Simulation summary

Pb2Se3 [R-3c] by vdW-DF → density of states within about 0.2 eV of the Fermi energy 0.888 states/eV per atom